Calculated properties

Task: estimate the r²SCAN result for PtMnO4 (I41md) (remark: not the ground state).
Answer: formation energy -1.30 eV/atom

Task: estimate the WC result for ordered Cd0.75Zn0.25Se0.75Te0.25 (Pm) (remark: doubtful: it includes the strain energy of another functional's geometry).
Answer: formation energy -0.53 eV/atom

Q: What does HSE06 give for ordered Hf0.75Ti0.25C (Pmmm) (remark: doubtful: it includes the strain energy of another functional's geometry)?
A: The formation energy is -1.00 eV/atom.

Task: estimate the PBEsol+D3(BJ) result for BTeF (Amm2) (remark: doubtful: it relaxed to a cell whose proportions differ from the given one's by over 8%).
Answer: formation energy -0.83 eV/atom

Task: estimate the rev-vdW-DF2 result for Mo3NbCN (Imm2) (remark: doubtful: it includes the strain energy of another functional's geometry).
Answer: formation energy -0.42 eV/atom

Q: What does PBEsol give for Zn3Cd4Te7 (R3m)?
A: The formation energy is -0.37 eV/atom.

Task: estimate the r2SCAN+D3(BJ) result for Mg2SiGeSe6 (R3).
Answer: formation energy -0.67 eV/atom

Q: What does r2SCAN+rVV10 give for ordered WSi0.75Ge0.25 (C2/m) (remark: doubtful: it includes the strain energy of another functional's geometry)?
A: The formation energy is 0.15 eV/atom.

Q: What does AM05 give for AlGaInP3 (Cm)?
A: The formation energy is -0.37 eV/atom.

Q: What does BEEF-vdW give for Cu2Nb (I4/mmm)?
A: The formation energy is 0.08 eV/atom.

Q: What does PBEsol give for SbInTe2 (R-3m)?
A: The formation energy is -0.17 eV/atom.

Q: What does r2SCAN+rVV10 give for LuY3Mg2 (P4/mmm) (remark: doubtful: it includes the strain energy of another functional's geometry)?
A: The formation energy is -0.06 eV/atom.

Task: estimate the PBEsol result for ordered Ga1.5Al1.5BSb4 (R3m).
Answer: formation energy 0.13 eV/atom

Task: estimate the PET-OMAD-S (machine-learned potential) result for ordered CdSe0.5Te0.5 (Pmn21).
Answer: formation energy -0.46 eV/atom

Task: estimate the HSE06 result for LiAgK2TeSe (I212121).
Answer: formation energy -1.01 eV/atom

Q: What does r²SCAN give for SnZr6Mg (P-6m2)?
A: The formation energy is -0.20 eV/atom.

Task: estimate the WC result for KNaZnTe2 (I-4m2).
Answer: formation energy -0.71 eV/atom

Task: estimate the PBEsol result for V3Ta2HfC6 (P4/mmm).
Answer: formation energy -0.56 eV/atom

Q: What does PBEsol give for LuCa2S3 (P-3m1)?
A: The formation energy is -2.14 eV/atom.

Q: What does PET-OMAD-S (machine-learned potential) give for AlNaS2 (I-42d)?
A: The formation energy is -1.21 eV/atom.

Task: estimate the WC result for V6C3N2 (C2/m) (remark: doubtful: it includes the strain energy of another functional's geometry).
Answer: formation energy -0.98 eV/atom

Task: estimate the PET-OMat-S (machine-learned potential) result for CdAuCuGeS3Te (P1).
Answer: formation energy -0.26 eV/atom

Task: estimate the SevenNet-l3i5 (machine-learned potential) result for ScGe2SbSe5 (P3m1) (remark: doubtful: it includes the strain energy of another functional's geometry).
Answer: formation energy -0.59 eV/atom

Task: estimate the SCAN+rVV10 result for CaBO3 (P1).
Answer: formation energy -2.71 eV/atom